Calculated properties

[r2SCAN] MgZnIn4O8 (F-43m, no. 216) (remark: doubtful): harmonic mean of the directional hole effective masses = 1.655 m₀
[LDA] InVC2 (R3m): harmonic mean of the directional hole effective masses = 0.743 m₀
[PBEsol] Mg3CdH6F2 (Amm2, no. 38): harmonic mean of the directional hole effective masses = 0.874 m₀, formation energy referenced to the Cmmm phases of Mg3CdF8 and Mg3CdH8 = -9.741 meV/atom
[PBE] Al2In4As5P (P1, no. 1): harmonic mean of the directional hole effective masses = 0.075 m₀, arithmetic mean of the Voigt and Reuss shear moduli = 30.71 GPa, Hill Young's modulus EH = 77.95 GPa, frequency of the highest optical mode at Γ in the computed cell = 381.6 cm^-1, formation energy referenced to the Cm phases of In6As5P and Al6As5P = 6.076 meV/atom, isotropic Poisson ratio (VRH) = 0.269